Simulation summary

crystal & symmetry & case & functional & result \\
\hline
As₂GaIn₂P & P3m1 & on the lattice of In2GaPSb2 & DFT (r2SCAN) & ⟨d_NN⟩ 2.643 Å; mean distance between the arsenic site and the 4 closest atoms 2.689 Å \\
Hf₂Si (dihafnium silicide) & I4/mcm & +2.4% biaxial strain in the (001) plane, other dimensions held & DFT (r2SCAN) & ⟨d_NN⟩ 2.759 Å; shortest Hf nearest-neighbour distance 2.846 Å; longest Hf–neighbour distance in the first coordination sphere 3.586 Å \\
NbOsAs & F-43m & on the lattice of NbOsSb & DFT (r2SCAN) & ⟨d_NN⟩ 2.685 Å; mean distance between the arsenic site and the 4 closest atoms 2.685 Å \\
α-silver gallium oxide & R3̄m & +1.5% shear strain between [11-20] and [0001] & hybrid DFT (HSE06) & ⟨d_NN⟩ 2.022 Å; shortest Ga nearest-neighbour distance 1.997 Å; longest Ga–neighbour distance in the first coordination sphere 1.998 Å \\
Ag₂La₄O & I4/mmm & on the lattice of La4Cu2O & DFT-PBEsol & ⟨d_NN⟩ 2.567 Å; mean distance between the silver site and the 5 closest atoms 2.995 Å \\
CuLa₃Se₇Sn & P6₃ & +2.4% biaxial strain in the (0001) plane, other dimensions held & DFT (r2SCAN) & ⟨d_NN⟩ 2.606 Å; shortest Sn nearest-neighbour distance 2.499 Å; longest Sn–neighbour distance in the first coordination sphere 2.553 Å \\
Ru₂SbTa & P4/mmm & on the lattice of HfRu2Sb & DFT (r2SCAN) & ⟨d_NN⟩ 2.793 Å; mean distance between the tantalum site and the 14 closest atoms 2.976 Å \\
C₂GeSi & R3m & +1.2% shear strain between [1-100] and [0001] & DFT (r2SCAN) & ⟨d_NN⟩ 1.773 Å; shortest Si nearest-neighbour distance 1.926 Å; longest Si–neighbour distance in the first coordination sphere 1.933 Å \\
FMgO₄PSr & C2/c & on the lattice of CaMgPO4F & DFT (r2SCAN) & ⟨d_NN⟩ 1.713 Å; mean distance between the strontium site and the 7 closest atoms 2.495 Å \\
Na2ThAu2Te4 & C2/m & - & DFT-PBEsol & ⟨d_NN⟩ 2.848 Å; lattice constant b 4.468 Å; lattice parameter c 6.981 Å \\
AuSn₂ & R3̄m & +1.5% shear strain between [11-20] and [0001] & DFT (r2SCAN) & ⟨d_NN⟩ 2.890 Å; shortest Sn nearest-neighbour distance 2.890 Å; longest Sn–neighbour distance in the first coordination sphere 3.457 Å \\
I₂KTl & R3m & +4.5% uniaxial strain along [11-20], other dimensions held & DFT (r2SCAN) & ⟨d_NN⟩ 3.560 Å; shortest Tl nearest-neighbour distance 3.548 Å; longest Tl–neighbour distance in the first coordination sphere 3.601 Å \\
Cd₂Hg₃Se₈Zn₃ & P3m1 & on the lattice of Cd2Hg3Zn3S8 & DFT (r2SCAN) & ⟨d_NN⟩ 2.434 Å; mean distance between the selenium site and the 4 closest atoms 2.481 Å \\
AgGa₂LiS₄ & I4̄ & on the lattice of LiAgGa2Se4 & DFT (r2SCAN) & ⟨d_NN⟩ 2.435 Å; mean distance between the sulfur site and the 4 closest atoms 2.516 Å \\
As₂Li₃Sc & P3̄m1 & on the lattice of Li3GdAs2 & DFT-PBEsol & ⟨d_NN⟩ 2.611 Å; mean distance between the scandium site and the 6 closest atoms 2.893 Å \\
NaAsS2 & Pm & on the lattice of NaSbS2 & DFT-PBEsol & ⟨d_NN⟩ 2.413 Å; mean distance between the arsenic site and the 3 closest atoms 2.374 Å \\
GaPd₄ & Cmmm & on the lattice of Pd4Si & DFT (r2SCAN) & ⟨d_NN⟩ 2.456 Å; mean distance between the gallium site and the 8 closest atoms 2.458 Å \\
Br₂I₂MoO & C2/m & +1.5% biaxial strain in the (001) plane, other dimensions held & r²SCAN+rVV10 & ⟨d_NN⟩ 2.363 Å; shortest I nearest-neighbour distance 2.712 Å; longest I–neighbour distance in the first coordination sphere 2.712 Å \\
C₂MoTa & P6̄ & on the lattice of TaNbC2 & DFT (r2SCAN) & ⟨d_NN⟩ 2.139 Å; mean distance between the molybdenum site and the 6 closest atoms 2.206 Å \\
ZnSiN₂ (zinc silicon nitride) & R3m & +6.75% shear strain between [1-100] and [0001] & DFT (r2SCAN) & ⟨d_NN⟩ 1.771 Å; shortest Zn nearest-neighbour distance 1.930 Å; longest Zn–neighbour distance in the first coordination sphere 2.118 Å \\
AgF₂H & P6₃/mmc & +3% shear strain between [1-100] and [0001] & DFT (r2SCAN) & ⟨d_NN⟩ 1.465 Å; shortest H nearest-neighbour distance 1.135 Å; longest H–neighbour distance in the first coordination sphere 1.135 Å \\
Ge₂InSbSe₅ & R3m & on the lattice of Ge2BiSbSe5 & rVV10 & ⟨d_NN⟩ 2.769 Å; mean distance between the indium site and the 6 closest atoms 2.884 Å \\
S₂TeZn₃ & I2₁2₁2₁ & +3% biaxial strain in the (001) plane, other dimensions held & DFT (r2SCAN) & ⟨d_NN⟩ 2.481 Å; shortest Zn nearest-neighbour distance 2.430 Å; longest Zn–neighbour distance in the first coordination sphere 2.681 Å \\
alpha-tin & Fd3̄m & -3% uniaxial strain along [110], other dimensions held & DFT (r2SCAN) & ⟨d_NN⟩ 2.807 Å; shortest Sn nearest-neighbour distance 2.807 Å; longest Sn–neighbour distance in the first coordination sphere 2.825 Å \\
InPtZn₂ & I4̄m2 & on the lattice of PtAu2In & DFT (r2SCAN) & ⟨d_NN⟩ 2.885 Å; mean distance between the zinc site and the 12 closest atoms 2.915 Å \\
CoF₆W & R3̄ & - & DFT-PBEsol & ⟨d_NN⟩ 1.953 Å \\
BrCaNSr & P3̄m1 & on the lattice of SrCaNI & DFT (r2SCAN) & ⟨d_NN⟩ 2.771 Å; mean distance between the bromine site and the 6 closest atoms 3.334 Å \\
O₄SnW & Pnna & +1.5% biaxial strain in the (001) plane, other dimensions held & hybrid DFT (HSE06) & ⟨d_NN⟩ 1.883 Å; shortest Sn nearest-neighbour distance 2.193 Å; longest Sn–neighbour distance in the first coordination sphere 2.399 Å \\
GaNiPdZr & F4̄3m & on the lattice of ZrPdNiSn & DFT (r2SCAN) & ⟨d_NN⟩ 2.791 Å; mean distance between the gallium site and the 8 closest atoms 2.791 Å \\
Ca₂O₃V & Immm & +1.6% uniaxial strain along [010], other dimensions held & hybrid DFT (HSE06) & ⟨d_NN⟩ 2.260 Å; shortest O nearest-neighbour distance 2.220 Å; longest O–neighbour distance in the first coordination sphere 2.402 Å \\
RhSn₂ & I4/mcm & on the lattice of CoSn2 & DFT (r2SCAN) & ⟨d_NN⟩ 2.727 Å; mean distance between the rhodium site and the 10 closest atoms 2.728 Å \\
AgCl₅Li₄ & R3m & +2% uniaxial strain along [1-100], other dimensions held & DFT (r2SCAN) & ⟨d_NN⟩ 2.389 Å; shortest Cl nearest-neighbour distance 2.367 Å; longest Cl–neighbour distance in the first coordination sphere 2.602 Å \\